The nitrogen–nitrogen complex (N_O–N_O) in wurtzite ZnO (charge +1, spin 1/2, about C1 symmetry, nucleus: Zn with 2 O at 1.98 to 2.00 Å, 1 N at 2.10 Å and 1 Zn at 2.57 Å, 2.81 Å from the atom with the most spin) was studied in DD-PBE0 on HSE06 geometries (remark: this charge is never the stable one; the isotropic part lacks core polarization), where its ⁶⁷Zn Fermi contact parameter a equals 11.5 MHz and its axial hyperfine parameter b(⁶⁷Zn) (where A∥ = a + 2b) equals 4.75 MHz.